Q: What does PBEsol+DMFT give for a (10-10)-oriented trigonal Ga3NiCo2 surface in P-3m1 (3.5 Å film)?
A: The long-time d-shell moment in the paramagnet (maximum over sites) is 0.994 μ_B, the maximum instantaneous local moment of a d shell is 1.649 μ_B and the quasiparticle mass enhancement 1/Z is 2.257.

Q: What does PBEsol+DMFT give for Cr substituting for Ge (CrGe) in chalcopyrite CdGeAs2 (12.5% Cr)?
A: The long-time d-shell moment in the paramagnet (maximum over sites) is 2.729 μ_B and the maximum instantaneous local moment of a d shell is 3.111 μ_B.

Task: estimate the PBEsol+DMFT result for a neutral vacant Ni site (VNi) in monoclinic CuAg2NiO4 in P2/m (32-atom cell).
Answer: long-time d-shell moment in the paramagnet (maximum over sites) 0.570 μ_B and maximum instantaneous local moment of a d shell 1.241 μ_B

Q: What does PBEsol+DMFT give for BaTaRhO6 in P312?
A: The long-time d-shell moment in the paramagnet (maximum over sites) is 1.379 μ_B and the maximum instantaneous local moment of a d shell is 1.873 μ_B.

Q: What does PBEsol+DMFT give for Ag substituting for Cu (site 1 of 2) in SrCu3O4 in Cmmm (1 in 12)?
A: The long-time d-shell moment in the paramagnet (maximum over sites) is 0.563 μ_B and the maximum instantaneous local moment of a d shell is 0.911 μ_B.

Task: estimate the PBEsol+DMFT result for orthorhombic CoGe in Pnma.
Answer: long-time d-shell moment in the paramagnet (maximum over sites) 0.215 μ_B, maximum instantaneous local moment of a d shell 1.377 μ_B and quasiparticle mass enhancement 1/Z 1.434

Q: What does PBEsol+DMFT give for Hg substituting for Zn (HgZn) (4-fold site) in triclinic ZnCrSF5 in P1 (1 in 4)?
A: The long-time d-shell moment in the paramagnet (maximum over sites) is 2.932 μ_B and the maximum instantaneous local moment of a d shell is 3.015 μ_B.

Q: What does PBEsol+DMFT give for rhombohedral CrY3Mg2S8 in R-3m?
A: The long-time d-shell moment in the paramagnet (maximum over sites) is 3.211 μ_B and the maximum instantaneous local moment of a d shell is 3.400 μ_B.

Task: estimate the PBEsol+DMFT result for monoclinic NiCo6Si7 in C2/m.
Answer: long-time d-shell moment in the paramagnet (maximum over sites) 0.264 μ_B and maximum instantaneous local moment of a d shell 1.309 μ_B

Q: What does PBEsol+DMFT give for Nb substituting for Cd (NbCd) in zincblende CdTe in F-43m (25% Nb)?
A: The long-time d-shell moment in the paramagnet (maximum over sites) is 2.470 μ_B and the maximum instantaneous local moment of a d shell is 2.793 μ_B.

Task: estimate the PBEsol+DMFT result for a neutral vacant Ni site (VNi) (site 3 of 3) in rhombohedral Ni3PdSe6 in R3 (30-atom cell).
Answer: long-time d-shell moment in the paramagnet (maximum over sites) 0.152 μ_B and maximum instantaneous local moment of a d shell 1.097 μ_B

Q: What does PBEsol+DMFT give for a neutral vacant Sr site (VSr) in cubic WCoSrBaO6 in F-43m (40-atom cell) (remark: not the ground state; doubtful: the run may have ended in a false, metastable or unconverged electronic or spin state)?
A: The long-time d-shell moment in the paramagnet (maximum over sites) is 3.760 μ_B and the maximum instantaneous local moment of a d shell is 3.794 μ_B.

Task: estimate the PBEsol+DMFT result for KNiIrCl6 in P312.
Answer: long-time d-shell moment in the paramagnet (maximum over sites) 1.872 μ_B and maximum instantaneous local moment of a d shell 1.908 μ_B

Task: estimate the PBEsol+DMFT result for trigonal Pb2Ti6O in P-3m1.
Answer: long-time d-shell moment in the paramagnet (maximum over sites) 0.316 μ_B, maximum instantaneous local moment of a d shell 1.678 μ_B and quasiparticle mass enhancement 1/Z 1.388

Q: What does PBEsol+DMFT give for Pd substituting for Al (PdAl) in D03 AlFe3 (1 in 8)?
A: The long-time d-shell moment in the paramagnet (maximum over sites) is 2.197 μ_B and the maximum instantaneous local moment of a d shell is 2.536 μ_B.

Task: estimate the PBEsol+DMFT result for a (100)-oriented tetragonal Ni2Zr2Sb surface in P4/mbm (10.2 Å film).
Answer: long-time d-shell moment in the paramagnet (maximum over sites) 0.065 μ_B, maximum instantaneous local moment of a d shell 1.030 μ_B and quasiparticle mass enhancement 1/Z 1.110

Q: What does PBEsol+DMFT give for a (11-20)-oriented hexagonal Cu3Ni2Pt surface in P-6m2 (5.2 Å film)?
A: The long-time d-shell moment in the paramagnet (maximum over sites) is 0.694 μ_B, the maximum instantaneous local moment of a d shell is 1.022 μ_B and the quasiparticle mass enhancement 1/Z is 2.333.

Task: estimate the PBEsol+DMFT result for a neutral native La interstitial (La(i)) in tetragonal NbZr2LaO8 in I-4 (24-atom cell).
Answer: long-time d-shell moment in the paramagnet (maximum over sites) 0.275 μ_B and maximum instantaneous local moment of a d shell 1.451 μ_B

Task: estimate the PBEsol+DMFT result for a free-standing 2D crystal of beta-TcCl3 (1 layer).
Answer: long-time d-shell moment in the paramagnet (maximum over sites) 0.740 μ_B, maximum instantaneous local moment of a d shell 1.666 μ_B and quasiparticle mass enhancement 1/Z 1.794

Q: What does PBEsol+DMFT give for CoNi2Sn4 in C2/m?
A: The long-time d-shell moment in the paramagnet (maximum over sites) is 0.171 μ_B, the maximum instantaneous local moment of a d shell is 1.347 μ_B and the quasiparticle mass enhancement 1/Z is 1.250.

Q: What does PBEsol+DMFT give for orthorhombic Cr5B6 in Cmmm?
A: The long-time d-shell moment in the paramagnet (maximum over sites) is 0.256 μ_B and the maximum instantaneous local moment of a d shell is 1.882 μ_B.

Q: What does PBEsol+DMFT give for tetragonal Al8NiSc2 in P4/mmm?
A: The long-time d-shell moment in the paramagnet (maximum over sites) is 0.014 μ_B and the maximum instantaneous local moment of a d shell is 0.946 μ_B.

Task: estimate the PBEsol+DMFT result for Nb substituting for Mo in VTaMo2O10 in P4mm (1 in 4).
Answer: long-time d-shell moment in the paramagnet (maximum over sites) 0.885 μ_B and maximum instantaneous local moment of a d shell 1.623 μ_B

Task: estimate the PBEsol+DMFT result for a (110)-oriented tetragonal Ga2CoIr surface in P4/mmm (8.3 Å film).
Answer: long-time d-shell moment in the paramagnet (maximum over sites) 0.459 μ_B, maximum instantaneous local moment of a d shell 1.477 μ_B and quasiparticle mass enhancement 1/Z 1.545

Q: What does PBEsol+DMFT give for Nb substituting for Ti in L12 TiCo3 in Pm-3m (1 in 8)?
A: The long-time d-shell moment in the paramagnet (maximum over sites) is 0.373 μ_B and the maximum instantaneous local moment of a d shell is 1.738 μ_B.

Task: estimate the PBEsol+DMFT result for tetragonal AuRhMn2Sb2 in P-4m2.
Answer: long-time d-shell moment in the paramagnet (maximum over sites) 3.899 μ_B and maximum instantaneous local moment of a d shell 3.993 μ_B

Task: estimate the PBEsol+DMFT result for tetragonal Co4Ta in I4/m.
Answer: long-time d-shell moment in the paramagnet (maximum over sites) 0.377 μ_B, maximum instantaneous local moment of a d shell 1.487 μ_B and quasiparticle mass enhancement 1/Z 1.675

Task: estimate the PBEsol+DMFT result for cubic SnIrTiLi in F-43m.
Answer: long-time d-shell moment in the paramagnet (maximum over sites) 0.053 μ_B and maximum instantaneous local moment of a d shell 1.605 μ_B

Task: estimate the PBEsol+DMFT result for Pt substituting for Fe in Nb2FeB2 in P4/mbm (1 in 6).
Answer: long-time d-shell moment in the paramagnet (maximum over sites) 1.537 μ_B and maximum instantaneous local moment of a d shell 2.155 μ_B

Task: estimate the PBEsol+DMFT result for Cr2Pd4AgAu in I4/mmm.
Answer: long-time d-shell moment in the paramagnet (maximum over sites) 4.346 μ_B and maximum instantaneous local moment of a d shell 4.432 μ_B

Task: estimate the PBEsol+DMFT result for monoclinic Pd3PtTe8 in C2/m.
Answer: long-time d-shell moment in the paramagnet (maximum over sites) 0.039 μ_B and maximum instantaneous local moment of a d shell 0.812 μ_B

Q: What does PBEsol+DMFT give for the (001) surface of FePt2 in I41/amd (11.5 Å film)?
A: The long-time d-shell moment in the paramagnet (maximum over sites) is 3.025 μ_B and the maximum instantaneous local moment of a d shell is 3.129 μ_B.